Relaxed structures from a DFT study of these cases:
- an O vacancy with added N near the interface of amorphous Al2O3 on amorphous InGaZnO4
- an O vacancy near the interface of amorphous Al2O3 on amorphous InGaZnO4

They can include metastable forms and reference structures, such as a clean host or a free molecule. Learned potentials proposed many of the starting structures, and made any amorphous part.

A periodic cell (Al52Ga20In20NO157Zn20, charge +5), relaxed in HSE06:
270
Lattice="11 0 0 0 11 0 0 0 25.6374" pbc="T T T"
O 7.548 9.448 0.246
O 0.246 9.902 0.189
Ga 8.275 3.681 0.268
In 2.575 3.931 0.499
Zn 6.869 0.224 0.559
Zn 3.502 0.584 0.641
O 5.651 7.182 0.587
In 9.413 9.044 0.947
O 9.049 5.219 1.039
Ga 5.691 5.304 1.008
In 3.562 7.476 1.032
In 10.986 6.108 1.095
O 1.401 7.707 1.1
O 5.882 3.19 1.19
O 3.849 5.353 1.362
O 9.008 2.601 1.624
Zn 10.918 2.917 1.598
O 3.319 9.895 1.615
O 0.401 0.985 1.692
O 3.084 2.207 1.709
Zn 1.457 9.654 1.735
O 0.945 4.45 2.217
O 5.857 0.272 2.317
O 9.707 7.497 2.421
O 8.885 10.445 2.509
Ga 5.724 2.085 2.581
O 6.437 5.623 2.762
Zn 8.462 5.83 2.794
Ga 10.408 0.309 3.027
O 4.317 7.748 3.029
O 0.47 9.761 3.435
In 4.269 9.9 3.426
Ga 2.838 2.121 3.498
Zn 8.693 2.804 3.476
O 1.124 6.755 3.718
Zn 4.966 4.758 3.826
Ga 10.79 7.997 3.82
O 4.607 2.75 3.914
In 7.425 10.833 3.927
O 7.038 1.948 3.97
Ga 1.447 4.926 3.962
In 6.076 7.378 4.149
O 9.406 4.426 4.245
Zn 2.925 7.194 4.247
O 3.018 0.474 4.37
O 10.025 1.438 4.424
O 1.659 3.05 4.522
O 6.009 9.465 4.451
O 3.251 5.26 4.599
O 8.018 7.033 4.773
O 3.002 8.932 5.099
Zn 1.51 10.144 5.057
Zn 10.82 3.281 5.303
O 6.281 4.459 5.321
Ga 5.922 2.68 5.513
O 10.637 8.289 5.603
In 8.323 5.202 5.797
O 8.37 10.323 5.783
O 0.882 5.01 5.914
O 5.191 6.971 6.017
Zn 3.682 0.814 6.162
In 8.706 8.289 6.413
In 9.788 0.689 6.473
In 2.807 4.228 6.47
O 6.957 1.63 6.598
O 4.292 2.556 6.587
Zn 0.358 6.726 6.642
O 0.699 10.807 6.663
In 3.966 8.35 6.846
O 9.965 2.726 6.965
O 4.588 10.44 7.105
O 9.459 6.453 7.239
Zn 5.759 5.566 7.253
In 6.806 10.761 7.523
O 7.497 4.659 7.586
O 1.788 7.848 7.558
O 7.3 8.768 7.835
Ga 0.929 9.491 7.922
O 4.18 4.809 8.041
O 2.136 3.071 8.066
In 7.905 2.73 8.224
O 8.626 0.67 8.367
Ga 4.232 2.905 8.604
In 0.222 3.149 8.658
O 10.325 9.197 8.813
Zn 8.46 5.786 8.857
O 4.333 8.43 8.908
Ga 4.139 10.336 8.981
O 6.078 2.612 9.159
O 2.209 9.956 9.207
O 3.807 1.15 9.346
O 6.172 6.257 9.292
O 9.396 3.941 9.422
O 0.22 1.251 9.498
Zn 2.402 7.842 9.53
In 6.411 8.295 9.65
O 5.954 10.45 9.604
Zn 1.988 0.78 9.924
In 9.739 10.964 9.976
Ga 4.751 5.401 10.09
O 8.602 7.051 10.339
Ga 10.172 8.025 10.288
O 4.025 3.714 10.384
Zn 5.665 1.341 10.489
O 0.762 7.216 10.571
O 3.371 6.579 10.671
O 0.9 4.176 10.808
O 7.964 0.805 11.128
Ga 2.546 3.391 11.371
In 9.941 4.135 11.395
O 9.937 9.492 11.465
N 8.357 1.882 11.576
O 2.221 1.626 11.702
O 9.612 1.936 11.705
O 5.53 5.931 11.947
O 3.472 9.343 11.943
In 1.693 6.057 12.03
Zn 7.537 6.369 11.983
Ga 4.395 7.543 11.97
O 6.016 8.516 11.989
O 5.257 1.165 12.333
O 8.438 4.712 12.536
Zn 5.09 10.295 12.512
O 2.771 4.425 12.84
Ga 9.827 8.916 13.205
Ga 1.623 1.246 13.3
Zn 4.569 4.833 13.323
O 8.351 7.77 13.283
Ga 2.306 8.999 13.332
O 3.185 7.195 13.354
O 0.56 8.123 13.471
O 0.234 5.478 13.553
Ga 6.057 1.923 13.755
O 6.044 3.747 13.851
Ga 6.768 8.431 13.893
O 1.517 10.628 13.944
O 7.899 2.063 14.014
Al 7.853 4.001 14.079
O 0.728 2.449 14.225
O 6.311 10.173 14.173
Al 0.039 4.035 14.502
Al 0.506 6.843 14.717
O 9.572 9.946 14.701
O 9.41 3.79 15.032
O 7.463 5.524 15.048
In 9.213 0.955 15.13
O 3.116 9.089 15.056
O 5.704 7.549 15.212
O 4.172 5.607 15.308
Al 3.642 7.386 15.319
O 5.336 1.402 15.421
O 1.971 6.597 15.583
O 3.066 3.271 15.8
Al 5.848 5.639 15.841
O 10.155 7.14 15.754
Al 2 10.274 15.76
Al 6.147 10.871 15.787
O 0.778 4.226 16.077
Al 2.565 4.955 16.075
O 2.187 0.922 16.239
Al 1.383 2.458 16.178
Al 8.549 6.422 16.166
Al 9.82 8.901 16.243
O 8.128 8.214 16.335
O 7.774 0.168 16.422
O 0.501 9.537 16.389
O 10.513 1.855 16.517
Al 4.58 2.669 16.463
Al 9.61 3.429 16.846
O 5.715 4.035 16.766
O 5.459 9.658 16.821
Al 6.48 8.17 16.972
O 8.836 5.034 17.277
O 3.887 7.572 17.277
O 7.975 2.694 17.355
O 6.657 6.339 17.362
O 2.712 10.092 17.626
Al 7.185 4.24 17.713
O 2.522 5.141 17.842
Al 4.152 9.203 17.891
Al 7.806 1.054 17.951
O 4.233 1.854 17.962
O 1.512 2.52 18.062
Al 0.973 9.508 18.114
Al 2.597 0.973 18.177
Al 2.711 6.79 18.381
O 10.281 3.43 18.547
O 10.127 9.03 18.458
O 1.345 7.87 18.562
O 6.37 0.439 18.706
Al 10.865 1.726 18.734
Al 1.149 4.258 18.663
O 6.697 8.429 18.736
O 0.863 0.15 18.809
O 9.308 0.744 18.796
O 0.08 5.671 18.844
Al 9.418 4.997 19.244
Al 7.172 6.731 19.196
O 8.915 6.783 19.305
Al 10.669 7.352 19.259
O 7.41 4.694 19.388
Al 5.025 1.426 19.542
O 4.503 9.263 19.647
Al 9.443 10.204 19.656
O 3.279 0.772 19.909
Al 6.321 9.887 19.85
O 3.432 6.678 19.977
O 1.857 4.2 20.348
O 5.909 6.332 20.372
O 0.453 1.853 20.463
O 5.924 2.741 20.456
O 7.959 10.115 20.505
Al 0.964 0.131 20.725
Al 6.096 4.567 20.828
Al 4.822 7.698 20.775
O 2.002 9.666 20.8
O 5.514 0.283 20.939
O 9.744 4.668 20.954
O 0.068 7.401 20.979
Al 3.697 10.336 20.999
Al 2.923 5.423 21.096
O 10.432 10.291 21.054
Al 1.283 2.957 21.49
O 6.182 8.734 21.458
O 4.344 4.521 21.668
Al 6.565 1.621 21.816
Al 0.036 5.726 21.826
Al 1.614 8.114 21.755
O 3.591 8.278 21.989
Al 7.566 9.583 22.149
O 8.224 2.315 22.215
O 1.803 6.259 22.163
O 7.151 4.815 22.312
Al 8.827 4.153 22.389
O 0.974 0.4 22.522
O 2.662 2.414 22.512
O 0.438 3.958 22.629
O 3.807 10.88 22.777
Al 4.111 3.314 22.937
Al 10.578 10.191 22.856
O 6.996 0.088 23.015
O 9.039 9.04 22.987
O 5.566 2.329 23.134
O 9.775 5.881 23.106
O 0.737 8.807 23.245
Al 2.427 0.817 23.301
O 5.022 6.474 23.545
Al 4.144 7.945 23.614
Al 6.554 5.754 23.693
Al 9.272 7.418 23.739
Al 5.322 10.854 23.7
Al 8.663 1.673 23.819
O 9.966 0.502 24.154
O 9.283 3.497 24.173
O 7.577 7.139 24.194
O 5.37 9.146 24.216
Al 0.064 3.932 24.312
O 4.051 3.455 24.706
O 2.835 8.069 24.756
O 2.1 0.558 24.964
Al 5.7 2.629 25.019
Al 1.043 8.376 24.968
O 7.481 1.934 25.147
O 6.662 4.593 25.089
O 5.163 0.802 25.22
O 1.026 5.103 25.206
O 10.281 7.624 25.192
Al 6.54 8.215 25.158
O 0.517 2.58 25.341
Al 0.389 0.753 25.458

A periodic cell (Al52Ga20In20NO157Zn20, charge +4, net moment 1 μB), relaxed in HSE06:
270
Lattice="11 0 0 0 11 0 0 0 25.6374" pbc="T T T"
O 7.559 9.447 0.232
O 0.264 9.899 0.2
Ga 8.288 3.678 0.279
In 2.584 3.916 0.49
Zn 6.885 0.221 0.58
O 5.678 7.179 0.618
Zn 3.53 0.559 0.654
Ga 5.699 5.295 1.028
In 3.579 7.469 1.04
In 9.416 9.043 0.954
O 9.051 5.215 1.06
In 10.984 6.108 1.11
O 1.41 7.696 1.105
O 5.879 3.177 1.196
O 3.853 5.346 1.344
O 9.002 2.599 1.645
Zn 10.909 2.905 1.604
O 3.306 9.873 1.625
O 0.394 0.977 1.706
O 3.078 2.192 1.706
Zn 1.443 9.627 1.772
O 0.926 4.437 2.211
O 5.832 0.255 2.312
O 9.661 7.496 2.436
O 8.847 10.458 2.498
Ga 5.696 2.07 2.585
O 6.421 5.605 2.796
Zn 8.444 5.801 2.823
Ga 10.373 0.312 3.03
O 4.302 7.725 3.051
O 0.411 9.744 3.444
Ga 2.802 2.101 3.494
Zn 8.649 2.793 3.495
In 4.228 9.875 3.452
O 1.065 6.746 3.702
O 4.569 2.729 3.911
Zn 4.937 4.745 3.858
Ga 10.726 7.982 3.853
In 7.395 10.813 3.946
O 7 1.924 3.98
Ga 1.388 4.911 3.953
Zn 2.878 7.165 4.235
In 6.045 7.367 4.214
O 2.952 0.444 4.35
O 9.334 4.419 4.278
O 9.973 1.425 4.436
O 1.608 3.02 4.517
O 5.965 9.461 4.477
O 3.192 5.232 4.562
O 7.977 7.025 4.856
O 2.937 8.902 5.096
Zn 1.448 10.121 5.07
Zn 10.763 3.258 5.35
O 6.227 4.414 5.357
Ga 5.837 2.638 5.534
O 10.587 8.256 5.638
In 8.241 5.175 5.846
O 8.326 10.275 5.8
O 0.81 4.985 5.87
O 5.112 6.926 6.046
Zn 3.566 0.755 6.172
In 2.706 4.144 6.419
In 9.698 0.669 6.489
In 8.686 8.261 6.531
O 6.884 1.577 6.597
O 4.194 2.483 6.56
Zn 0.314 6.678 6.659
O 0.63 10.806 6.67
In 3.871 8.293 6.87
O 9.914 2.685 7.009
O 4.463 10.386 7.114
Zn 5.651 5.527 7.348
O 9.445 6.382 7.304
In 6.683 10.717 7.529
O 7.435 4.627 7.645
O 1.721 7.829 7.55
O 7.161 8.724 7.832
O 4.015 4.729 7.946
Ga 0.818 9.451 7.9
O 1.981 2.983 8.019
In 7.788 2.671 8.268
O 8.513 0.618 8.386
Ga 4.058 2.887 8.598
O 10.157 9.16 8.685
In 0.131 3.113 8.765
Zn 8.51 5.604 8.933
O 4.196 8.425 8.945
Ga 3.992 10.323 8.992
O 5.925 2.581 9.124
O 2.03 9.944 9.23
O 3.62 1.122 9.331
O 5.941 6.207 9.291
O 9.252 3.729 9.55
Zn 2.307 7.811 9.55
O 5.831 10.449 9.582
In 6.303 8.234 9.661
O 10.952 1.338 9.896
In 9.503 10.91 10.049
Zn 1.801 0.712 10.053
Ga 10.051 7.944 10.132
O 8.423 7.063 10.216
Ga 4.649 5.358 10.259
Zn 5.504 1.31 10.435
O 3.87 3.69 10.368
O 0.607 7.063 10.383
O 3.231 6.555 10.749
O 0.748 3.931 10.956
O 9.937 9.361 11.353
O 7.952 0.495 11.49
In 9.765 3.146 11.534
Ga 2.499 3.248 11.503
O 2.202 1.492 11.78
N 7.987 1.696 11.936
In 1.409 5.852 11.87
Zn 7.605 6.256 11.885
O 5.914 8.522 11.912
O 3.364 9.339 11.909
O 5.506 5.913 11.962
Ga 4.287 7.559 11.975
O 5.045 1.216 12.265
O 8.519 4.596 12.415
Zn 4.955 10.327 12.483
O 2.771 4.5 12.784
O 10.308 1.503 12.855
Ga 9.823 8.832 13.096
Ga 1.097 1.203 13.177
O 8.298 7.739 13.165
O 7.739 1.731 13.323
Zn 4.509 4.959 13.41
O 0.572 8.057 13.395
Ga 2.271 9.028 13.371
O 3.292 7.259 13.47
Ga 5.86 2.022 13.628
O 0.218 5.442 13.609
Ga 6.716 8.435 13.755
O 6.114 3.804 13.863
Al 7.871 4.238 13.994
O 1.47 10.641 13.986
O 6.203 10.158 14.078
O 1.143 2.623 14.312
Al 0.048 3.958 14.488
O 9.59 9.909 14.545
Al 0.544 6.81 14.689
In 9.38 1.015 14.761
O 9.328 3.549 14.867
O 7.54 5.646 15.016
O 3.106 9.142 15.098
O 5.769 7.599 15.211
O 4.224 5.652 15.342
Al 3.671 7.443 15.305
O 5.385 1.49 15.35
O 1.992 6.623 15.605
O 10.18 7.181 15.694
Al 1.987 10.35 15.745
Al 6.187 10.925 15.66
Al 5.912 5.724 15.846
O 3.125 3.361 15.881
Al 1.466 2.478 16.133
O 0.661 4.239 16.14
Al 2.581 5.009 16.1
Al 9.866 8.956 16.051
O 7.847 0.328 16.151
Al 8.588 6.505 16.227
O 2.291 0.955 16.299
O 10.575 1.829 16.388
O 8.211 8.318 16.36
O 0.478 9.617 16.415
Al 4.649 2.736 16.461
O 5.807 4.098 16.743
Al 9.713 3.396 16.79
O 5.527 9.749 16.786
Al 6.547 8.26 16.933
O 8.912 5.016 17.186
O 8.057 2.697 17.317
O 6.786 6.418 17.318
O 3.965 7.608 17.27
Al 7.289 4.219 17.677
O 2.734 10.098 17.655
Al 7.917 1.03 17.793
O 4.332 1.886 17.94
O 2.549 5.181 17.855
Al 4.206 9.257 17.853
O 1.552 2.538 18.064
Al 0.992 9.525 18.134
Al 2.659 0.998 18.164
Al 2.775 6.832 18.37
O 10.31 3.417 18.534
O 6.498 0.455 18.646
Al 1.182 4.268 18.648
O 1.4 7.877 18.553
O 10.231 9.039 18.61
O 9.373 0.723 18.728
Al 10.926 1.729 18.74
O 6.742 8.468 18.713
O 0.922 0.171 18.847
O 0.119 5.675 18.864
Al 9.468 4.992 19.23
Al 7.224 6.764 19.16
O 7.466 4.712 19.345
O 8.964 6.781 19.256
Al 10.723 7.371 19.27
Al 5.136 1.451 19.491
O 4.557 9.296 19.629
Al 9.497 10.234 19.681
Al 6.388 9.921 19.819
O 3.37 0.817 19.879
O 3.491 6.695 19.966
O 1.897 4.214 20.346
O 5.969 6.358 20.345
O 5.99 2.768 20.446
O 0.485 1.872 20.482
O 8.006 10.131 20.515
Al 0.992 0.149 20.749
Al 6.152 4.591 20.804
Al 4.867 7.726 20.754
O 2.059 9.701 20.829
O 5.593 0.313 20.893
O 9.777 4.68 20.951
O 0.114 7.41 20.996
Al 3.754 10.395 20.956
Al 2.968 5.441 21.08
O 10.452 10.348 21.103
Al 1.325 2.978 21.491
O 6.218 8.752 21.455
O 4.394 4.543 21.655
Al 6.607 1.642 21.809
Al 0.077 5.736 21.824
Al 1.664 8.128 21.765
O 3.629 8.248 21.993
Al 7.604 9.595 22.146
O 8.266 2.323 22.224
O 1.847 6.257 22.164
O 7.191 4.828 22.307
Al 8.869 4.162 22.389
O 2.704 2.428 22.509
O 1.017 0.417 22.551
O 0.463 3.961 22.636
O 3.866 10.904 22.749
Al 4.153 3.335 22.925
Al 10.615 10.206 22.881
O 7.022 0.095 23.016
O 9.066 9.043 23
O 5.611 2.355 23.129
O 9.808 5.886 23.105
Al 2.481 0.828 23.305
O 0.771 8.815 23.258
O 5.052 6.455 23.593
Al 4.166 7.921 23.618
Al 6.588 5.741 23.704
Al 9.296 7.42 23.742
Al 5.359 10.837 23.703
Al 8.689 1.678 23.83
O 9.994 0.51 24.173
O 9.309 3.502 24.189
O 7.604 7.129 24.206
O 5.385 9.132 24.221
Al 0.089 3.931 24.319
O 4.071 3.452 24.698
O 2.856 8.057 24.763
O 2.137 0.555 24.968
Al 5.719 2.625 25.019
Al 1.064 8.371 24.98
O 6.684 4.583 25.103
O 5.183 0.796 25.213
O 7.501 1.932 25.155
O 1.035 5.108 25.216
O 10.297 7.624 25.202
Al 6.555 8.199 25.165
O 0.551 2.58 25.352
Al 0.424 0.749 25.467

A periodic cell (Al52Ga20In20O158Zn20), relaxed in r2SCAN:
270
Lattice="11 0 0 0 11 0 0 0 25.6374" pbc="T T T"
O 7.6 9.496 0.239
Ga 8.317 3.766 0.323
O 0.307 9.943 0.251
In 2.586 3.973 0.5
Zn 3.571 0.585 0.727
O 5.735 7.183 0.663
Zn 6.984 0.264 0.754
Ga 5.705 5.302 1.092
O 8.991 5.354 1.072
In 3.603 7.537 1.097
O 1.419 7.75 1.147
In 9.442 9.134 1.071
O 5.855 3.245 1.19
In 10.97 6.176 1.186
O 3.852 5.406 1.321
O 9.087 2.695 1.631
O 3.359 9.838 1.596
O 3.068 2.247 1.665
Zn 10.991 2.918 1.658
O 0.392 0.996 1.76
Zn 1.486 9.685 1.863
O 0.927 4.497 2.193
O 5.814 0.331 2.376
O 9.638 7.57 2.531
O 8.772 10.65 2.471
Ga 5.805 2.16 2.61
O 6.405 5.573 2.879
Zn 8.445 5.844 2.921
Ga 10.343 0.355 3.121
O 4.315 7.731 3.09
Ga 2.825 2.088 3.466
Zn 8.86 2.915 3.537
O 0.375 9.771 3.477
In 4.264 9.927 3.5
O 1.057 6.768 3.685
O 7.167 2.138 3.847
O 4.586 2.735 3.902
Zn 4.972 4.749 3.985
Ga 1.307 4.924 3.973
Ga 10.732 8.018 3.963
O 2.872 0.406 4.129
O 9.344 4.614 4.24
In 7.363 10.982 4.179
Zn 2.885 7.167 4.288
In 6.052 7.382 4.286
O 1.61 3.053 4.413
O 10.088 1.522 4.523
O 3.179 5.232 4.545
O 6.018 9.442 4.472
O 7.936 6.986 5.022
Zn 1.567 10.239 5.021
O 2.951 8.911 5.083
O 8.766 10.151 5.516
Ga 5.637 2.473 5.557
O 6.116 4.28 5.576
Zn 0.08 3.019 5.71
O 10.678 8.221 5.749
O 0.8 4.989 5.874
O 6.527 0.95 5.96
In 8.3 5.088 5.95
O 4.99 6.882 6.059
In 2.727 4.142 6.366
O 4.004 2.4 6.544
In 9.71 0.611 6.587
In 8.704 8.336 6.64
Zn 0.319 6.638 6.733
O 0.814 10.866 6.714
In 3.915 8.42 6.896
Zn 2.618 0.988 7.082
O 9.691 2.681 7.083
O 1.425 2.678 7.276
Zn 5.596 5.404 7.272
O 9.444 6.371 7.341
O 4.083 10.508 7.3
O 1.79 7.794 7.521
O 6.981 8.928 7.738
In 6.283 10.963 7.744
O 7.491 4.542 7.777
Ga 0.788 9.361 7.837
O 3.894 4.58 8.055
O 8.362 0.503 8.257
O 5.955 2.09 8.528
In 8.026 2.678 8.51
Ga 4.227 2.761 8.52
O 10.085 9.033 8.465
In 0.218 3.111 8.901
Zn 8.626 5.626 8.985
O 4.185 8.444 9.015
O 3.134 1.27 9.072
O 5.884 6.154 9.07
Ga 3.791 10.338 9.223
O 1.879 9.868 9.312
Zn 2.288 7.731 9.49
In 6.346 8.133 9.525
O 9.495 3.979 9.732
O 10.752 1.236 9.762
O 5.541 10.694 9.802
Zn 1.505 0.594 10.136
O 0.541 6.932 10.111
Ga 10.072 8.007 10.076
Ga 4.745 5.292 10.208
O 8.39 7.136 10.197
In 9.07 0.076 10.252
O 4.39 3.435 10.382
O 1.387 3.925 10.447
Zn 5.89 1.663 10.52
O 7.842 1.945 10.509
O 3.276 6.477 10.691
O 10.047 9.367 11.309
Ga 2.816 3.136 11.394
O 5.906 8.479 11.542
In 1.415 5.743 11.62
O 2.172 1.447 11.741
In 9.154 3.004 11.658
Ga 4.246 7.708 11.733
O 3.316 9.335 11.713
O 5.633 5.795 11.769
O 7.781 10.529 11.786
Zn 7.546 6.289 11.887
Zn 5.813 10.425 12.003
O 5.176 1.266 12.254
O 8.358 4.648 12.547
O 2.896 4.475 12.647
O 10.16 1.482 12.734
Ga 8.778 9.319 12.711
O 1.256 7.691 12.957
Ga 0.967 1.221 13.075
O 7.898 7.749 13.23
Ga 2.28 9.206 13.177
Zn 4.575 5.116 13.337
O 0.251 5.316 13.376
O 4.424 7.381 13.556
Ga 5.892 2.058 13.687
O 7.757 2.199 13.795
Ga 6.183 8.181 13.823
O 1.359 10.647 13.916
O 5.903 3.866 13.994
Al 7.75 4.058 14.109
O 6.139 10.007 14.088
O 1.07 2.57 14.274
Al 0.687 6.764 14.311
O 9.48 9.948 14.329
Al 0.066 3.98 14.438
In 9.245 1.061 14.748
O 9.407 3.763 14.964
O 3.016 9.078 14.971
O 7.475 5.535 15.138
O 10.245 7.157 15.239
Al 3.725 7.432 15.34
O 5.355 1.415 15.386
O 2.042 6.565 15.373
O 4.216 5.635 15.454
O 5.825 7.54 15.573
Al 6.161 10.844 15.632
Al 9.865 8.887 15.681
Al 1.92 10.303 15.663
O 3.121 3.31 15.876
Al 5.875 5.694 16.009
Al 8.774 6.405 15.997
Al 1.458 2.459 16.09
O 0.739 4.248 16.083
Al 2.584 4.984 16.06
O 7.816 0.255 16.203
O 2.215 0.899 16.264
O 0.385 9.569 16.347
O 10.542 1.846 16.398
O 8.384 8.149 16.41
Al 4.657 2.702 16.454
Al 9.725 3.452 16.78
O 5.78 4.048 16.874
O 5.58 9.713 16.867
Al 6.705 8.222 17.022
O 8.997 5.113 17.241
O 8.07 2.764 17.312
O 3.844 7.626 17.276
O 6.729 6.31 17.546
O 2.701 10.063 17.621
Al 7.312 4.327 17.716
Al 7.908 1.076 17.782
O 2.512 5.197 17.83
Al 4.192 9.245 17.847
O 4.298 1.83 17.935
O 1.555 2.524 18.044
Al 2.633 0.957 18.134
Al 0.902 9.511 18.088
Al 2.726 6.831 18.392
O 10.346 3.446 18.537
O 1.356 7.882 18.556
O 6.515 0.493 18.69
Al 10.929 1.736 18.712
Al 1.193 4.261 18.658
O 0.911 0.16 18.829
O 9.358 0.767 18.755
O 6.882 8.495 18.781
O 10.237 9.058 18.76
O 0.154 5.687 18.968
Al 7.275 6.77 19.246
Al 9.501 4.989 19.306
O 7.553 4.647 19.437
Al 10.72 7.396 19.365
Al 5.116 1.447 19.495
O 8.995 6.766 19.459
O 4.587 9.273 19.627
Al 9.487 10.292 19.737
Al 6.412 9.943 19.835
O 3.336 0.79 19.892
O 3.493 6.697 19.975
O 1.946 4.193 20.351
O 5.986 6.343 20.387
O 0.508 1.883 20.471
O 5.982 2.745 20.479
O 8 10.226 20.592
Al 1.026 0.159 20.748
Al 6.188 4.57 20.822
Al 4.885 7.719 20.772
O 5.557 0.294 20.909
O 2.077 9.697 20.87
O 9.839 4.633 21.024
Al 3.778 10.389 20.991
Al 2.994 5.432 21.093
O 0.152 7.423 21.081
O 10.464 10.407 21.147
Al 1.357 2.967 21.507
O 6.25 8.737 21.471
O 4.424 4.543 21.661
Al 6.607 1.607 21.844
Al 1.693 8.142 21.825
Al 0.117 5.736 21.89
O 3.664 8.259 22.021
O 1.899 6.255 22.2
Al 7.611 9.597 22.193
O 8.271 2.305 22.27
O 7.215 4.831 22.333
Al 8.871 4.139 22.423
O 2.757 2.419 22.503
O 1.057 0.454 22.562
O 0.555 3.973 22.683
O 3.893 10.894 22.805
Al 4.183 3.348 22.943
Al 10.643 10.248 22.918
O 6.995 0.083 23.049
O 9.094 9.068 23.027
O 5.64 2.371 23.157
O 9.847 5.915 23.159
Al 2.516 0.842 23.345
O 0.8 8.855 23.308
O 5.055 6.433 23.592
Al 6.608 5.758 23.728
Al 4.185 7.906 23.656
Al 9.322 7.451 23.797
Al 5.368 10.822 23.801
Al 8.717 1.706 23.899
O 10.028 0.539 24.21
O 9.339 3.524 24.201
O 7.613 7.162 24.207
O 5.401 9.11 24.274
Al 0.117 3.967 24.355
O 4.085 3.478 24.703
O 2.864 8.053 24.778
O 2.174 0.572 25.007
Al 1.079 8.413 25.045
Al 5.737 2.64 25.051
O 6.719 4.605 25.109
O 7.526 1.953 25.211
O 1.015 5.182 25.235
Al 6.603 8.221 25.229
O 5.217 0.816 25.273
O 10.296 7.69 25.262
O 0.597 2.608 25.369
Al 0.466 0.777 25.533
